Formula  Space group  Case  Theory  Remark  Result
4H-silicon carbide  -  neutral V(C) defect (site 1 of 2), 72-site supercell  GGA-PBE  -  average nearest-neighbor outward relaxation at the defect site -0.011 angstrom; maximum atomic displacement in the host lattice 0.041 angstrom
magnesium tin lead oxide Mg₄SnPbO₈  F-43m  -  GGA-PBE  doubtful  harmonic mean of the directional hole effective masses 0.540 m0
Co₂NiCu₂ intermetallic  Immm  (0 0 1) surface plane, 18.6 Å thick layer  EAM (force field)  -  surface energy γ 2.28 J m-2
Si3CGe2  P3m1  (11-20) surface, 5.4 Å film  GGA-PBE  -  D(E) averaged from about 0.2 eV below to about 0.2 eV above E_F 0.410 states/eV per atom
WMoS₂Te₂  P-6m2  -  RPBE  -  calculated HOMO-LUMO gap 0.000 eV
Fe₂P (diiron phosphide)  P4/nmm  Mn(Fe) defect (13-fold site), 25% Mn doping  GGA-PBE  -  D(E) averaged from about 0.4 eV below to about 0.4 eV above E_F 0.956 states/eV per atom; electron spin polarization in an energy window around E_F -46.38 %; total spin magnetic moment of the cell 6.692 Bohr magnetons; maximum site-projected spin moment 2.731 Bohr magnetons
Hg₂PBr  R3m  two-dimensional crystal, 3-layer slab  DFT-LDA  doubtful  workfunction 5.42 eV
body-centered cubic lithium  -  neutral Liᵢ defect, 54-site supercell  GGA-PBEsol  -  D(E) averaged from about 0.4 eV below to about 0.4 eV above E_F 0.475 states/eV per atom